First-principles data

Formula & Space group & Functional & Remark & Result & experimental value \\
\hline
AgGaSnTe4 & I-4 & r2SCAN+rVV10 & - & distance to the next valence band 0.00 eV & - \\
Nd2CuO4 & Cmce & r2SCAN+U & - & field gradient Vzz (Cu) -13.1 ×10²¹ V/m²; field gradient's asymmetry (Cu) 0.15; quadrupole coupling size (Cu) 69.6 MHz; highest NQR line (Cu) 34.9 MHz & - \\
low-temperature clinopyroxene LiVSi$_2$O$_6$ & - & r2SCAN+U & - & nearest neighbours (Si–O) 1.60 Å; nearest neighbours (V–O) 1.92 Å; nearest neighbours (Li–O) 2.03 Å & - \\
Nb5Ge3 & I4/mcm & DFT (r2SCAN) & - & shear modulus 103 GPa; Young's modulus 261 GPa; Poisson ratio 0.27; density 8.50 g/cm³; hydrostatic bulk modulus 189 GPa; universal anisotropy index 0.15 & density = 8.55 g/cm³ (W5Si3 type, X-ray density) \\
RhPt & #166 & DFT (r2SCAN) & - & colour CIELAB (L*) 92; colour CIELAB (a*) 0.00; colour CIELAB (b*) 3; colour CIELAB (C*) 3 & - \\
CaInSn$_2$ & #123 & DFT (r2SCAN) & - & unscreened plasma energy of free electrons 7.52 eV; least unscreened plasma energy over polarisations 6.85 eV; lowest plasmon 12.46 eV; plasmonic quality −ε1/ε2 at 633 nm 1.2; sunlight absorbed by an opaque piece 19 %; daylight through a 10 nm film 21 % & - \\
La$_3$Pt$_2$ZnIn$_3$ & #189 & DFT (r2SCAN) & - & volume 24 Å³ per atom & - \\
Ca6AgIn5 & P2/m & DFT (r2SCAN) & - & shear modulus 21.5 GPa; Young's modulus 54.3 GPa; Poisson ratio 0.26; density 4.60 g/cm³; hydrostatic bulk modulus 38.4 GPa; universal anisotropy index 2.7 & - \\
CsScGe$_2$Br$_8$ & #147 & r2SCAN+rVV10 shifted to the HSE06 gap & - & onset of direct absorption at 1 per μm 3.59 eV; calculated onset above band gap 0.14 eV; onset of direct absorption at 10 per μm 3.66 eV; direct absorption at 589 nm 0.00 per μm; efficiency of an ideal solar cell 0.5 μm thick by direct absorption 0.9 % & - \\
CsVO$_2$(SO$_4$) & #57 & DFT (r2SCAN) & - & electron mass (along c) 1.5 m_e & - \\
LaNbRu & #129 & DFT (r2SCAN) & - & quadrupole coupling size (Nb) 57.1 MHz; highest NQR line (Nb) 9.51 MHz; field gradient Vzz (Ru) 2.33 ×10²¹ V/m²; field gradient's asymmetry (Ru) 0.00; quadrupole coupling size (Ru) 25.9 MHz; highest NQR line (Ru) 7.77 MHz & - \\
Li$_4$Br$_3$Cl & #31 & DFT (r2SCAN) & - & nearest neighbours (Li–Cl) 2.37 Å; nearest neighbours (Li–Br) 2.52 Å & - \\
Rb2AgAsS4 & Fddd & r2SCAN+rVV10 & - & electron mass (along c) 0.57 m_e; electron mass (along b) 0.58 m_e; electron mass (along a) 0.87 m_e & - \\
Ba$_3$SrTc$_2$N$_6$ & #164 & DFT (r2SCAN) & - & mean Bader basin volume (Ba) 27.6 Å³; mean Bader basin volume (Sr) 16.9 Å³; mean Bader basin volume (Tc) 21.8 Å³; mean Bader basin volume (N) 19.0 Å³ & - \\
CsSrNbS$_4$ & #11 & r2SCAN+rVV10 & elastically unstable & elastic constant (C46) -4.5 GPa & - \\
LaRhH$_2$ & #123 & DFT (r2SCAN) & - & formation energy -0.6 eV per atom & - \\
Y$_3$InO & #15 & DFT (r2SCAN) & - & plasma frequency 2.27 eV; rms Fermi velocity 3.45 ×10⁵ m/s; resistivity times mean free path 35.4 ×10⁻¹⁶ Ω m²; lowest plasma frequency 1.54 eV; highest plasma frequency 3.04 eV; resistivity times mean free path along best axis 21.5 ×10⁻¹⁶ Ω m² & - \\
Mg$_4$RhPd$_2$Ag & #166 & DFT (r2SCAN) & elastically unstable & elastic constant (C11) 161 GPa; elastic constant (C12) 80.5 GPa; elastic constant (C13) 57.5 GPa; elastic constant (C33) 179 GPa; elastic constant (C44) 15.0 GPa; elastic constant (C14) -31.0 GPa & - \\
Ag$_2$GeTeO$_6$ & #163 & DFT (r2SCAN) & - & mean Bader basin volume (Ag) 18.0 Å³; mean Bader basin volume (Ge) 6.1 Å³; mean Bader basin volume (Te) 8.9 Å³; mean Bader basin volume (O) 12.9 Å³ & - \\
K$_2$LaHoS$_4$ & #10 & r2SCAN+rVV10 & - & electron mass (at 3° from a) 0.57 m_e; electron mass (along b) 0.60 m_e; electron mass (at 3° from the normal to the ab plane) 0.81 m_e & - \\
Li$_8$Mn$_2$Pa$_2$O$_{11}$ & #1 & r2SCAN+U & - & elastic constant (C11) 124 GPa; elastic constant (C12) 47.6 GPa; elastic constant (C13) 30.6 GPa; elastic constant (C22) 170 GPa; elastic constant (C23) 60.4 GPa; elastic constant (C33) 114 GPa & - \\
La$_2$CrVS$_6$ & #14 & DFT (r2SCAN) & - & elastic constant (C46) -2.0 GPa & - \\
Ba$_3$MgPt$_2$O$_9$ & #164 & DFT (r2SCAN) & - & electrons per atom (filled shells, Ba 5p) 5.9; band centre from the Fermi level (filled shells, Ba 5p) -10.81 eV; electrons per atom (filled shells, Pt 5d) 7.4; band centre from the Fermi level (filled shells, Pt 5d) -4.80 eV; electrons per atom (filled shells, O 2p) 5.1; band centre from the Fermi level (filled shells, O 2p) -2.79 eV & - \\
Y$_5$CoSb$_2$ & #62 & r2SCAN+rVV10 & - & formation energy -0.8 eV per atom & - \\